First-principles data

ordered Rb₂S₀.₅Se₀.₅ [R3̄m, #166] / HSE06 / calculated band gap: 2.8 eV
Ga3B2Sb5 [R3m] / HISS+SOC (remark: doubtful: so small a gap may close between the k-points) / calculated band gap: 0.0 eV
Sb₃AlN₃P [P3m1, #156], on the lattice of In3AlN3P / AM05+SOC / calculated band gap: 0.0 eV
BSi₂As [I4̄2d, #122], +1.5% biaxial strain in the (001) plane, other dimensions held / SOGGA / calculated band gap: 0.0 eV